Q: What does r2SCAN+rVV10 give for α-cristobalite SiO₂(101) (4.9 single silanols per nm²) with adsorbed NO₂ (molecular adsorption, coverage 0.61 nm⁻²)?
A: The closest H···O hydrogen-bonding contact, surface O-H as donor is 2.07 Å and the largest adsorption-induced change in N-O bond length is 0.007 Å.